With MACE-MPA-0 (machine-learned potential), we obtain for Sr2Fe2OS2Cl2 in I4/mmm (+2% uniaxial strain along [001], other dimensions held) (remark: without LO-TO splitting) a top zone-centre optical mode of 284 cm⁻¹.